When the etch step (*Si)2(*SiCl)SiCl + HF(g) → (*Si)2(*SiCl)SiF + HCl(g) (HF replacing Cl) on Cl-terminated Si(100)-(2×1) (one Cl per dimer atom) (1.18 nm² supercell) is calculated with transition-state theory on HSE06-D3(BJ)//r2SCAN+rVV10 with a ωB97M-V cluster correction (remark: r2SCAN+rVV10 missed its lab check on barriers), the log10 of the rate of crossing the barrier in s⁻¹ (from the gas at 1 Torr, per free site, 25 °C) is -14.7, the log10 of the rate of crossing the barrier in s⁻¹ (from the gas at 1 Torr, per free site, 250 °C) is -7.1, the log10 of the rate of crossing the barrier in s⁻¹ (from the gas at 1 Torr, per free site, 600 °C) is -3.0 and the log10 of the rate constant of crossing the barrier in s⁻¹ (from the adsorbed state, 25 °C) is -8.4.